Calculated properties

monoclinic chromium ruthenium bromide (CrRuBr6) (C2/m) | vdW-DF2 | net spin moment 0.58 Bohr magnetons per atom